Calculated properties

Q: What does r²SCAN+rVV10 give for Cs2Ga2As2O (C2/m)?
A: The calculated band gap is 1.33 eV.